- LiNbO3-type TaLiO3, Sb incorporated on the Li sublattice (Sb_Li): r2SCAN with HSE06 band edges (remark: a further charge may be stable) max. stable charge state q 4 e, q_min (lowest stable charge state) 2 e